First-principles data

r²SCAN predicts that Au₃Rb₂ [Immm] has a plasma frequency ωp of 4.0 eV, a Fermi-surface rms of the electron group velocity of 0.97 ×10⁶ m/s, a total density of states at EF (spin up + spin down) of 0.19 per eV per atom, an Eliashberg coupling constant λ of 0.27, an electron-phonon coupling parameter for transport of 0.26 and a phonon energy at which the cumulative transport electron-phonon coupling reaches half its total of 6.6 meV.